{"formula": "Sn3SrTe3Se", "sg": "Amm2", "xc": "HISS", "calculated band-gap energy [eV]": 0.52}
{"formula": "Sc2SbSe", "sg": "P4/mmm", "xc": "r²SCAN", "stiffness matrix element C13 [GPa]": 24.49, "stiffness matrix element C33 [GPa]": 183.1, "stiffness matrix element C44 [GPa]": 34.37, "Voigt-Reuss-Hill Poisson ratio ν_VRH": 0.244, "polycrystalline longitudinal sound velocity [km s⁻¹]": 5.170, "S-wave velocity of the polycrystalline material [km s⁻¹]": 3.007}
{"formula": "MoVTe4", "sg": "P-6m2", "xc": "optB88-vdW", "largest local spin magnetic moment μ_spin [Bohr magnetons]": 0.960}
{"formula": "SrNiAuGa", "sg": "R3m", "xc": "MACE-MPA-0 (machine-learned potential)", "lowest zone-centre optic mode frequency (negative when imaginary) [cm^-1]": 67.33}
{"formula": "ScRh3", "sg": "Pm-3m", "case": "on the lattice of TaRh3", "xc": "HSE06", "calculated band-gap energy [eV]": 0.00}
{"formula": "TiHfSi", "sg": "P4/nmm", "xc": "PET-OMat-S (machine-learned potential)", "ΔEf [eV per atom]": -0.72}
{"formula": "CuCa", "sg": "Cmcm", "case": "keeping the SrCu lattice", "xc": "BEEF-vdW", "D(E) averaged from about 0.2 eV below to about 0.2 eV above EF [states/eV per atom]": 0.587, "average band velocity magnitude at EF [10⁵ m/s]": 5.284}
{"formula": "Ir4CaSrGe4", "sg": "Cmmm", "xc": "LDA+U", "calculated band-gap energy [eV]": 0.00}